{"formula": "amorphous InGaO_x (In/Ga = 1/5)", "case": "Ga atom (bonded to 5 O; 3.71 Å from the defect) at an O vacancy holding two H (charge 0; as two H on metals; the missing O was bonded to 1 In and 2 Ga; nearest metals Ga at 2.0 Å, In at 2.0 Å, Ga at 2.4 Å, Ga at 3.0 Å and Ga at 3.2 Å)", "xc": "HSE06 on r²SCAN geometries", "remark": "such values missed their lab check; a learned potential made the glass", "⁷¹Ga C_Q [MHz]": -23.5}
{"formula": "amorphous In-Ga-Zn-O (In:Ga:Zn = 2:3:1)", "case": "O atom (neighbours Ga at 1.80 Å (which has 4 O), Ga at 1.85 Å (4 O), In at 2.28 Å (5 O); 3.38 Å from the defect) at an O vacancy (charge +2; the missing O was bonded to 1 In and 2 Ga; nearest metals Ga at 2.4 Å, In at 2.5 Å, Ga at 3.4 Å, In at 3.4 Å and Ga at 3.4 Å)", "xc": "r²SCAN", "remark": "such values missed their lab check; a learned potential made the glass; includes a lasting rearrangement of the glass", "¹⁷O C_Q [MHz]": 3.48, "quadrupolar asymmetry": 0.14}
{"formula": "H-passivated 2×1 Ge(100) surface with each dimer atom capped by a single H", "case": "recoil ejection of H from the surface, kicked atom H, the highest in the slab, with 1 H-Ge bond to the surface, launched at 25° to the outward surface normal, azimuth random among open directions, cell area 1.28 nm², 0 K", "xc": "RPBE on r²SCAN geometries", "remark": "the same calculation in r2SCAN missed its lab check on differences between elements' cohesive energies", "energy cost of removing a neutral hydrogen atom with all atomic positions fixed [eV]": 2.95}
{"formula": "amorphous InZnO_x (In/Zn = 2/1)", "case": "In atom (with a share of the trapped electrons; neighbours O at 2.19, 2.20, 2.21 and 2.21 Å; nearest metal Zn at 2.62 Å; 3.95 Å from the defect) at interstitial H (charge -1; as a hydroxyl; nearest metals Zn at 2.5 Å, In at 2.6 Å, In at 2.6 Å, Zn at 2.7 Å and In at 2.9 Å)", "xc": "LAK ΔSCF on r²SCAN geometries", "remark": "not checked against measurements; a learned potential made the glass; it may ionize in a larger cell; metals trap two of the electrons, and in HSE06 such forms are almost never as stable as charge +1; includes a lasting rearrangement of the glass; without the cell's charged background, about 0.2 eV higher per unit of positive charge", "In 3d core-level binding energy shift relative to the In average in the defect-free film [eV]": -0.51}
{"formula": "Mg at the fcc Ir Σ9 (114)[1-10] symmetric tilt GB", "case": "solute at the most compressed Ir site of the GB, 1 atom per 1.25 nm²", "xc": "r²SCAN", "remark": "this method missed its lab check", "energy change on moving the solute from a substitutional site in bulk Ir to the segregation site [eV]": 0.15}
{"formula": "single Ir atom adsorbed on Re(0001)", "xc": "transition-state theory on RPBE with r²SCAN+rVV10's prefactor", "remark": "the same calculation in r2SCAN+rVV10 missed its lab check on barriers", "rate constant k_hop(25 °C) per path, easiest direction [s⁻¹]": 8.3, "rate constant k_hop(100 °C) per path, easiest direction [s⁻¹]": 1700, "rate constant k_hop(250 °C) per path, easiest direction [s⁻¹]": 750000, "rate constant k_hop(400 °C) per path, easiest direction [s⁻¹]": 2.2e+07}
{"formula": "wurtzite zinc(II) oxide", "case": "Pd on the Zn site, q = +1, S = 3/2, without phonon–carrier scattering, n_def = 1×10²⁰ cm⁻³", "xc": "HSE06 (partly with r²SCAN force constants) + T-matrix and Boltzmann transport", "remark": "the same calculation in r2SCAN missed its lab check on dopants that give free carriers; leaves out scattering by the defect's spin or reorientation", "average phonon-defect relaxation rate 1/τ at 1.5 THz, mass mismatch only [ns⁻¹]": 0.43, "average phonon-defect relaxation rate 1/τ at 2 THz, mass mismatch only [ns⁻¹]": 2.0, "average phonon-defect relaxation rate 1/τ at 3 THz, mass mismatch only [ns⁻¹]": 21, "average phonon-defect relaxation rate 1/τ at 4 THz, mass mismatch only [ns⁻¹]": 15}
{"formula": "Ni_i in amorphous AlN", "case": "mean over the most stable site of each cell", "xc": "r²SCAN", "remark": "not checked against measurements; a learned potential made the glass", "(+1/+2) charge transition level above the VBM [eV]": 0.37, "(0/+1) charge transition level above the VBM [eV]": 1.14}